| Formula | Symmetry | System | Theory | Remark | Result |
|---|---|---|---|---|---|
| rhombohedral In3Te4 | R-3m | uniaxial [1-100] strain of -1.5% | HSE06+D3(BJ) | - | volume 28.9 Å³/atom |
| trigonal CaSn2Se3 | P-3m1 | - | r²SCAN | - | volume 27.4 Å³/atom |
| trigonal In2Ga2As3Sb | P3m1 | +1% (0001) biaxial strain | GFN1-xTB (tight binding) | - | energy relative to the unstrained cell 1.499 meV/atom; mean in-plane stress, positive in tension 0.898 GPa |
| AuAlI4 | I-4 | - | N12 | - | lowest optical phonon at the zone centre (negative if imaginary) 14.73 cm⁻¹; mean electronic relative permittivity 4.069; long-wavelength refractive index (mean over directions) 2.017; birefringence (extraordinary less ordinary index) 0.075 |
| trigonal Na2ThAs2 | P-3m1 | - | PBEsol+D4+SOC | - | mean electron effective mass 0.53 m_e |
| trigonal VTiSiC3 | P3m1 | - | r²SCAN | - | lowest optical phonon at the zone centre (negative if imaginary) 107.8 cm⁻¹ |
| tetragonal Au5In | P4/mmm | - | r²SCAN+SOC | - | density of states within about 0.2 eV of the Fermi level 0.330 states/eV per atom |
| tetragonal BaNbAuAs2 | I-4m2 | - | PBEsol+DMFT | - | largest lasting moment of a d shell in the paramagnet 0.432 μB; largest instantaneous moment of a d shell 1.815 μB; mass enhancement of the quasiparticles 1.226 |
| tetragonal InCu2SiS4 | I-42m | - | HSEsol+SOC | - | calculated band gap 0.00 eV |
| monoclinic ZnCdSSe | Cm | +0.5% (001) biaxial strain | r²SCAN | - | lattice constant a 15.20 Å; lattice constant b 4.069 Å; lattice constant c 7.069 Å; density 4.974 g/cm³; mean distance to the nearest neighbour 2.427 Å; shortest distance from S to its first shell of neighbours 2.320 Å |
| tetragonal Rb2CdF4 | I4/mmm | - | DFT-LDA | without LO-TO splitting | highest zone-center phonon frequency 486 cm-1 |
| tetragonal RbK2TeF | P4/mmm | - | GGA-PBEsol | - | bulk modulus 22 GPa |
| orthorhombic IrB2 | Pmmn | - | GGA-PBEsol | - | density of states within about 0.2 eV of the Fermi level 0.273 states/eV per atom; shear modulus (Hill average) 105.6 GPa; Young's modulus (Hill average) 282.9 GPa; Poisson's ratio (Hill average) 0.340; longitudinal speed of sound in a polycrystal 5.881 km/s; transverse speed of sound in a polycrystal 2.896 km/s |
| tetragonal CaZnAl6 | P4/mmm | - | GGA-PBEsol | - | lowest optical phonon at the zone centre (negative if imaginary) 49.22 cm⁻¹; resistivity from phonons at 300 K (in the basal plane) 24.97 μΩ cm; resistivity from phonons at 300 K (along c) 37.34 μΩ cm; electron-phonon coupling constant λ 0.509; electrons' mean free path at 300 K 7.120 nm |
| KLiIn2Se4 | I-4 | - | WC | - | calculated band gap 1.38 eV |
| orthorhombic WGe5C6 | C222 | - | HSEsol | - | volume 12.1 Å³/atom |
| orthorhombic AlB3As2P2 | Fmm2 | - | DFT-LDA | - | bulk modulus 129 GPa |
| tetragonal Mg5Pd | P4/mmm | - | GGA-PBEsol | - | formation energy -0.24 eV/atom |
| monoclinic LaYTa2O8 | P2 | - | MACE-MPA-0+D3(BJ) (machine-learned potential) | - | formation energy -3.47 eV/atom |
| orthorhombic MgCdS2 | Pmmn | - | GGA-PBEsol | - | calculated smallest direct gap 1.516 eV |
| tetragonal NbRhPtPd | I-4m2 | - | SevenNet-0 (machine-learned potential) | without LO-TO splitting | highest zone-center phonon frequency 163 cm-1 |
| rhombohedral Mg3ZnSe4 | R-3m | 5 GPa | r²SCAN | - | mean lattice thermal conductivity at 300 K 2.889 W/(m K); lattice thermal conductivity across the c axis at 300 K 2.823 W/(m K); lattice thermal conductivity along the c axis at 300 K 3.022 W/(m K); mean lattice thermal conductivity at 300 K with a single isotope of each element 2.941 W/(m K) |
| monoclinic MgZnPoTe | Cc | - | PET-MAD-S 1.6 (machine-learned potential) | - | shear modulus (Hill average) 16.06 GPa; Young's modulus (Hill average) 42.28 GPa; Poisson's ratio (Hill average) 0.317; longitudinal speed of sound in a polycrystal 3.318 km/s; transverse speed of sound in a polycrystal 1.718 km/s; elastic Debye temperature 179.4 K |
| Mg3Cd3Se5Te | P3m1 | - | vdW-DF2 | doubtful: the gap is so narrow that the bands may be crossed or inverted | calculated band gap 0.14 eV |